First-principles data

Calculations on a Cl atom (bonded to Ga of the surface) of reacted SiHCl3 (split into Cl2HSi (on Ga and N) and Cl (on Ga)) on bare GaN(10-10) (coverage 1.01 per nm²) with HSE06 ΔSCF on r2SCAN+rVV10 geometries (remark: not checked against measurements; other products may be lower) yield a chemical shift ΔE_b of the chlorine 2p3/2 binding energy relative to chlorine bonded to silicon in SiHCl₃ vapour of -3.15 eV.
Calculations on a Cl atom (in Cl3Hf; bonded to Hf; one of 2 alike) of reacted HfCl4 (split into Cl3Hf (on F and Ga) and Cl (on Ga)) on fluorinated β-phase Ga₂O₃(010) with terminal and bridging F densities of 2.9 and 8.7 per nm² (coverage 0.73 per nm²) with HSE06 ΔSCF on r2SCAN+rVV10 geometries (remark: not checked against measurements; the surface is metastable, as it has a lower form; other products may be lower) yield a chemical shift ΔE_b of the chlorine 2p3/2 binding energy relative to chlorine bonded to hafnium in HfCl₄ vapour of -1.01 eV.
Calculations on a Cl atom (in Cl3Ti; bonded to Ti, and to Ti of the surface; one of 2 alike) of the adsorbed product of the step TiCl4 → TiCl3* + Cl* on bare rutile TiO2(110) (coverage 0.87 per nm²) with HSE06 ΔSCF on r2SCAN+rVV10 geometries (remark: not checked against measurements; the product may have lower forms) yield a chemical shift ΔE_b of the chlorine 2p3/2 binding energy relative to chlorine bonded to titanium in TiCl₄ vapour of -1.88 eV.
With HSE06 ΔSCF on r2SCAN+rVV10 geometries, we obtain for a Cl atom (in ClF2; bonded to 2 F, and to O of the surface) of reacted ClF3 (split into ClF2 (on O) and F (on Hf)) on fluorinated (001) surface of monoclinic HfO₂ with a bridging F coverage of 7.6 nm⁻² (coverage 0.95 per nm²) (remark: not checked against measurements; one of several forms of this termination; the surface is metastable, as it has a lower form; other products may be lower; less sure, as electrons probably drifted into a level that the hole pulls down) a Cl 2p3/2 chemical shift referenced to the chlorine atom bonded to 3 F in the free ClF₃ molecule of -2.40 eV.